Calculations on a thin (010)-oriented layer of CaPtGa₂ (thickness: approx. 10 Å) with PBEsol+SOC yield a work function of 2.84 eV.